Experiment gives MgSe (phase not stated) a refractive index of 2.44 (at 589 nm). HSE06+BSE gives NiAs-type MgSe a n_BSE(589 nm) of 2.800.
HSE06 gives Al4NAs2Sb in I-4 a theoretical lowest direct band-gap energy E_dir of 0.834 eV.
TM predicts that 2H-VTe₂ in P6₃/mmc has a net magnetization of 0.32 μ_B/atom.
DD-RSH-CAM gives BaSn2Te3 in P-3m1 a theoretical VBM–CBM gap of 1.05 eV.
evGW@r²SCAN predicts that Sn2PtS4Se2 in C2/m (-1% biaxial strain in the (100) plane) has a theoretical lowest direct band-gap energy E_dir of 2.253 eV.
MACE-MPA-0 (machine-learned potential) predicts that InCa₂PN₄ in Pmn2₁ has a lowest q = 0 optical phonon frequency ν_opt (minus sign if imaginary) of 74.36 cm-1.
LDA predicts that PdZr₂Si₂ in Immm has a DOS within ~0.2 eV of E_F of 0.651 states/eV per atom.
PBEsol gives La2TaNb3Au4 in C222 (on the lattice of La2TaNb3Ir4) a DOS within ~0.2 eV of E_F of 1.381 states/eV per atom.